DFT results

compound, space group, theory, ΔEf [eV per atom], measured
monoclinic ZrAu2RbCsTe4, "P2, No. 3", r2SCAN+rVV10, -0.88, -
YAg2Sn2, I4/mmm, r²SCAN, -0.31, -
monoclinic CuLa2Se4, "P21/m, No. 11", r2SCAN+rVV10, -1.75, -
trigonal NpLa3P2N8, "P-3m1, No. 164", r²SCAN, -1.39, -
double perovskite Sr2FeIrO6, C2/m, r2SCAN+U, -2.16, -
MoGe, P213, r²SCAN, -0.07, -
tetragonal AlInCu, "P4/nmm, No. 129", r²SCAN, -0.10, -
hexagonal Mn5Si3, P63/mcm, r²SCAN, -0.38, formation enthalpy -230.1 kJ/mol
ZnPaF6, Fm-3m, r²SCAN, -3.51, -
tetragonal AlAsO4, "I41md, No. 109", r²SCAN, -2.15, AlAsO4 (P3121): formation enthalpy -1431.1 kJ/mol (298.15 K)
hexagonal Al3NiZr3Si2, "P-62m, No. 189", r²SCAN, -0.75, -
monoclinic NiVGe, "P21/m, No. 11", r²SCAN, -0.38, -